First-principles data

Q: What does PET-OMAD-S (machine-learned potential) give for CaAg$_{2}$GeS$_{4}$ (I222, #23) (remark: without LO-TO splitting)?
A: The ω$_{max}$(Γ) is 377 cm⁻¹.

In the lab, GaF3 (rhombohedral, R-3c) shows a band gap of 9.6 eV.
Task: estimate the HSE06 result for GaF3 (Cmcm).
Answer: calculated largest gap near E$_{F}$ 7.519 eV and calculated ε(lowest unoccupied) − ε(highest occupied) 7.519 eV

Task: estimate the r2SCAN+SOC result for Pt substituting for Au (site 1 of 2) in Ba8RhAu4 (R-3m) (1 in 8).
Answer: electronic density of states near the Fermi level (within about 0.4 eV) 0.708 states/eV per atom

Task: estimate the HSE06 result for UHg$_{2}$(10-10) (P6/mmm, #191) (8.8 Å film).
Answer: calculated E$_{g}$ 0.00 eV